Calculated properties

## 1T-PtSe2 [P-3m1], Be_Pt center, 1 in 9
r2SCAN+D3(BJ) results
cell parameter a: 3.713 Å
c: 5.104 Å
⟨dNN⟩ (dopant site, 6-fold coordination): 2.439 Å
ΔV_atom/V_atom: -3.895 %

## Sc2Zr2Ag [I4/mmm]
r2SCAN results
volume: 22.1 Å^3/atom

## Co2NiAl5 [I4mm]
PBEsol results
DOS within ~0.2 eV of EF: 0.549 states/eV per atom
Hill shear modulus: 49.37 GPa
E_Hill: 133.1 GPa
elastic stiffness coefficient c11: 266.1 GPa
elastic stiffness coefficient c12: 59.20 GPa
elastic stiffness coefficient c13: 142.0 GPa

## RhPtCuAl [F-43m], Ag_Cu center, 1 in 8
HSE12s results
DOS within ~0.4 eV of EF: 0.237 states/eV per atom